Calculated properties

According to RPBE on r2SCAN geometries, K dissolved in titanium diboride (TiB2) (P6/mmm, No. 191) (chemical potentials bounded by the elemental phases or spontaneous vacancy formation, competing compounds not considered) (remark: the same calculation in r2SCAN missed its lab check; may not be converged with the cell's size; this route is in doubt) has a Q (V_Ti mechanism, equilibrium, Ti-rich, from the most stable site) of 10.07 eV and an activation energy for Ti-vacancy-mediated diffusion at equilibrium under B-rich conditions, referenced to the most stable site of 6.96 eV.

At the DFT (r2SCAN) level, Cd dissolved in titanium carbide (TiC) (Fm-3m, No. 225) (chemical potentials bounded by the elemental phases or spontaneous vacancy formation, competing compounds not considered) (remark: this method missed its lab check; this route is in doubt) shows a Q (V_Ti mechanism, equilibrium, Ti-rich, from the most stable site) of 8.88 eV and an activation energy for Ti-vacancy-mediated diffusion at equilibrium under C-rich conditions, referenced to the most stable site of 6.48 eV.

At the optB86b-vdW on r2SCAN geometries level, Cr dissolved in pentatitanium trisilicide (Ti5Si3) (P63/mcm, No. 193) (chemical potentials bounded by the elemental phases or spontaneous vacancy formation, competing compounds not considered) (remark: the same calculation in r2SCAN missed its lab check) shows a Q (V_Ti mechanism, equilibrium, Ti-rich, from the most stable site) of 5.81 eV and an activation energy for Ti-vacancy-mediated diffusion at equilibrium under Si-rich conditions, referenced to the most stable site of 4.57 eV.